A 2D sheet of C (in-plane uniaxial ε = -1%, ⊥ shortest lattice translation) was studied in PBEsol, where its height between the outermost atoms equals 0.000 Å. A 2D sheet of CuO (using the SnO cell parameters) was studied in PBEsol (remark: doubtful), where its height between the outermost atoms equals 0.549 Å. Within PBE, a 2D sheet of Ga4SeS5 (using the Sc4SeS5 cell parameters) is found to have a height between the outermost atoms of 9.694 Å and a mean distance from the Ga site to its first shell of neighbours of 2.687 Å. A 2D sheet of NaNbCl6 (-3% equibiaxial in-plane strain) was studied in PBEsol (remark: doubtful), where its height between the outermost atoms equals 9.426 Å, its shortest distance from Na to its first shell of neighbours equals 2.766 Å and its longest distance from Na to its first shell of neighbours equals 2.894 Å. A 2D sheet of CoFePBr (using the MnFePBr cell parameters) was studied in PBEsol, where its height between the outermost atoms equals 3.156 Å and its mean distance from the Co site to its 8 nearest neighbours equals 2.431 Å. A 2D sheet of WReO6 (-1% equibiaxial in-plane strain) was studied in PBEsol, where its height between the outermost atoms equals 6.290 Å and its longest distance from O to its first shell of neighbours equals 1.949 Å. A 2D sheet of H2MnO2 (-1% equibiaxial in-plane strain) was studied in PBEsol, where its height between the outermost atoms equals 4.086 Å, its shortest distance from Mn to its first shell of neighbours equals 2.162 Å and its longest distance from Mn to its first shell of neighbours equals 2.162 Å. A 2D sheet of CaH4ZnO4 (+0.5% equibiaxial in-plane strain) was studied in PBE, where its height between the outermost atoms equals 4.107 Å, its shortest distance from H to its first shell of neighbours equals 0.968 Å and its longest distance from H to its first shell of neighbours equals 0.970 Å. Within PBE, a 2D sheet of AuCl (using the AuBr cell parameters) is found to have a height between the outermost atoms of 3.650 Å. A sheet of H3OBr was studied in PBE (remark: doubtful), where its height between the outermost atoms equals 3.131 Å. Within PBE, a 2D sheet of LiF2 (using the AgF2 cell parameters) is found to have a height between the outermost atoms of 0.000 Å. A sheet of WMoO6 (+0.8% biaxial strain in its plane) was studied in PBEsol, where its height between the outermost atoms equals 6.233 Å.